Simulation summary

Task: estimate the PBEsol on HSE06 geometries result for Ti on Hf's site in monoclinic HfO2 (space group P21/c) (charge -1, spin 1/2, about C1 symmetry).
Answer: net spin on all the Hf atoms 0.06 electrons, net spin on all the O atoms 0.11 electrons and net spin on all the Ti atoms 0.82 electrons

Q: What does HSE06 give for the point defect Sb_Hf in ordered Hf0.5Zr0.5O2 (space group #7) (polar orthorhombic phase, Hf and Zr in alternate (001) planes, charge -2, spin 1/2, about C1 symmetry) (remark: this charge is never the stable one; a lower, rearranged state exists)?
A: The net spin on all the Hf atoms is 0.04 electrons, the net spin on all the O atoms is 0.31 electrons, the net spin on all the Sb atoms is 0.06 electrons and the net spin on all the Zr atoms is 0.59 electrons.